* Sr5SnSi2 [I4/mcm, no. 140]: DFT (r2SCAN) heat of formation -0.62 eV per atom
* KCaI2Br [P2_1/m, no. 11]: r²SCAN+rVV10 heat of formation -1.89 eV per atom